Simulation summary

crystal  space group  case  functional  remark  result
W  Im3̄m  ruthenium as a solute on the (110) face, unreconstructed vicinal (5 4 1̄) surface, steps along [11̄1], terrace width 11.6 Å, one Ru per 8.2 Å of step length, Ru substituting for a surface-layer W atom at the foot of the step  r2SCAN+rVV10 on rescaled PBEsol geometries  -  magnetic moment on the Ru atom 0.0 Bohr magnetons
a free-standing (0001) film of 3 cation layers cut from wurtzite (P63mc) GaN  -  2×2 cell, with 3 × (OH⁻ added on the positive face and H⁺ added on the negative face) per 35 Å² cell  r2SCAN+rVV10  not checked against measurements; sensitive to the arrangement of H  vacuum level offset ΔE_vac (positive polar face minus negative polar face) 0.63 eV
C on N's site near the interface of pseudomorphic Al0.25Ga0.75N on GaN(0001)  -  4.2 Å into the GaN from interface 1, the Ga face, (0001), of GaN against Al0.25Ga0.75N  DFT-HSE06  one site in one model; this method missed its lab check  E_t − E_v (+1/0), GaN 0.15 eV; E_t − E_v (0/-1), GaN 0.78 eV
hydroxylated α-Al2O3(0001), with 15.3 bridging OH per nm²  -  reaction O-H* + SiMe2(OMe)2 → O-SiMe2(OMe)* + MeOH (first ligand exchange), 1.37 nm² cell  transition-state theory on HSE06-D3(BJ)//r2SCAN+rVV10  r2SCAN+rVV10 missed its lab check on barriers; a higher saddle may lie on the way  log10 of the rate constant (s⁻¹) for reaction from the adsorbed state at 100 °C -4.1; log10 of the rate constant (s⁻¹) for reaction from the adsorbed state at 200 °C -0.5; log10 of the rate constant (s⁻¹) for reaction from the adsorbed state at 300 °C 1.8; log10 of the rate constant (s⁻¹) for reaction from the adsorbed state at 400 °C 3.5
the aqueous cleavage of the Ge-Si bond of Ge(OH)F2-SiH3 (a cluster model of SiGe) by water  -  3 further explicit waters, in pure water, associative path  LC-ωPBE-D3(BJ)/SMD//B3LYP-D4  this method missed its lab check  G(reactant complex) − G(separated reactants) at 25 °C 16.0 kJ mol⁻¹; ΔG‡(TS1) vs. separated reactants (Ge–O formation + H transfer, 25 °C) 49.3 kJ mol⁻¹; relative Gibbs energy of the intermediate adduct (25 °C, separated reactants taken as zero) 24.4 kJ mol⁻¹; ΔG(separated reactants → TS2) for Ge–Si bond cleavage with transfer of hydrogen at 25 °C 194.2 kJ mol⁻¹; ΔG of the product complex vs. separated reactants (25 °C) 6.2 kJ mol⁻¹
silanol-terminated SiO₂ (α-cristobalite, (101) face) with 4.9 single ≡Si–OH sites per nm²  -  C atom (in a molecule with no bond to the surface; bonded to 3 H and C; one of 8 alike) of intact adsorbed Hf(NEt2)4, surface coverage 0.61 nm⁻²  HSE06 ΔSCF on r2SCAN+rVV10 geometries  not checked against measurements; at best metastable, as a reacted form is lower  core-level C 1s binding-energy shift (relative to C bonded to 3 H and C in gaseous Hf(NEt2)4) 0.24 eV
single Pt adatom at a type-A step edge (square microfacet) of Rh(111)  -  -  DFT-PBEsol  the same calculation in r2SCAN+rVV10 missed its lab check on metal adatoms  step-foot adsorption energy, E_ads = E(slab+atom) − E(slab) − E(atom) -6.435 eV
monoclinic ZrO₂  -  defect pair of a missing O atom and a substitutional Ge impurity at the Zr site, charge +1, spin 1/2, on the O site with 3 Zr at a mean 2.09 Å, about C1 symmetry, nucleus: O with 3 Zr at 2.10 to 2.20 Å, 2.45 Å from the atom with the most spin  PBEsol on HSE06 geometries  this charge is never the stable one  ¹⁷O A_iso -18.1 MHz; ¹⁷O dipolar hyperfine coupling T (A∥ = a_iso + 2T) -6.01 MHz; N↑ − N↓ in the atom's Voronoi cell 0.047 electrons
cleavage of the Si–O bond by aqueous F⁻ in the Si(OH)₂F-OSiH₃ cluster model of SiO₂  -  plus 6 explicit H2O, etchant conc. 1 M, proceeding associatively  PBE0-D3(BJ)/SMD//B3LYP-D4  this method missed its lab check  G(reactant complex) − G(separated reactants) at 25 °C -6.8 kJ mol⁻¹; G(TS1) − G(separated reactants) for Si–F formation at 25 °C 27.1 kJ mol⁻¹; relative Gibbs energy of the intermediate adduct (25 °C, separated reactants taken as zero) -0.6 kJ mol⁻¹; ΔG_TS2 relative to the free reactants (Si-O breaking, T = 25 °C) 52.8 kJ mol⁻¹; ΔG of the product complex vs. separated reactants (25 °C) 9.8 kJ mol⁻¹
gaseous Si(OMe)3(OAc)  -  name: (acetato)trimethoxysilane  G0W0@ωB97X-D3(BJ)//ωB97X-D3(BJ)  -  binding energy of the occupied level numbered 13 from the HOMO, degenerate sets counted once 16.3 eV; binding energy of the occupied level numbered 14 from the HOMO, degenerate sets counted once 16.3 eV; binding energy of the occupied level numbered 15 from the HOMO, degenerate sets counted once 16.6 eV; binding energy of the occupied level numbered 16 from the HOMO, degenerate sets counted once 17.0 eV; binding energy of the occupied level numbered 17 from the HOMO, degenerate sets counted once 17.8 eV
GaAs  -  defect pair of Li at an interstitial site and a substitutional C impurity at the As site, most stable geometry for each charge state  DFT-HSE06  -  change in defect formation energy at -1.5% volumetric strain under hydrostatic deformation, charge state 0 -139 meV; change in defect formation energy at +1.5% volumetric strain under hydrostatic deformation, charge state 0 133 meV; E_f(ε) − E_f(0) for charge state q = 0, biaxial strain ε = -2% in the (001) plane, most favorable orientation -212 meV; E_f(ε) − E_f(0) for charge state q = 0, biaxial strain ε = +2% in the (001) plane, most favorable orientation 206 meV; strain-induced shift in formation energy for the lowest-energy defect orientation, uniaxial stress along [110], -1% strain, q = 0 -55 meV; strain-induced shift in formation energy for the lowest-energy defect orientation, uniaxial stress along [110], +1% strain, q = 0 48 meV
rutile GeO₂  -  defect pair of a substitutional N impurity at the O site and a substitutional N impurity at the O site, charge -1, spin 1/2, about C1 symmetry, nucleus: O with 3 Ge at 1.85 to 1.91 Å, 2.71 Å from the atom with the most spin  r2SCAN on HSE06 geometries  -  electric quadrupole interaction constant eQV_zz/h of O-17 7.36 MHz; N↑ − N↓ in the atom's Voronoi cell 0.013 electrons
amorphous oxide of Ga and Zn in the atomic ratio 1:2  -  Ga atom (bonded to 4 O; 3.46 Å from the defect) at an O vacancy (charge 0; the missing O was bonded to 1 Ga and 2 Zn; nearest metals Ga at 1.5 Å, Zn at 1.5 Å, Zn at 1.9 Å, Ga at 3.0 Å and Zn at 3.3 Å)  HSE06 on r2SCAN geometries  such values missed their lab check; a learned potential made the glass  C_Q(⁷¹Ga) -7.4 MHz
gaseous GeCl2(NEt2)  -  name: dichloro(diethylamido)germanium  G0W0@ωB97X-D3(BJ)//ωB97X-D3(BJ)  not checked against measurements  binding energy of the occupied level numbered 7 from the HOMO, degenerate sets counted once 12.1 eV; binding energy of the occupied level numbered 8 from the HOMO, degenerate sets counted once 12.4 eV; binding energy of the occupied level numbered 9 from the HOMO, degenerate sets counted once 12.4 eV; binding energy of the occupied level numbered 10 from the HOMO, degenerate sets counted once 12.9 eV; binding energy of the occupied level numbered 11 from the HOMO, degenerate sets counted once 12.9 eV; binding energy of the occupied level numbered 12 from the HOMO, degenerate sets counted once 13.4 eV
Ge  Fd3̄m  substitutional O on the Ge site at the (111) intrinsic stacking fault, in the q = 0 charge state  HSE06 on r2SCAN geometries (VASP)  not checked against measurements  E_seg at the site nearest the fault plane, negative for binding -0.121 eV
HfC  Fm3̄m  Sc diffusion via vacancies, substitutional on the Hf site, paired with V_Hf  PBEsol on r2SCAN geometries  not checked against measurements  solute–vacancy binding enthalpy at 0 K (positive when the pair is bound) 0.58 eV